DFT results

| crystal | space group | case | theory | surface energy [J/m2] |
|---|---|---|---|---|
| Na3Li3Sb2 | P-3m1 | (0001) surface | r2SCAN+rVV10 | 0.32 |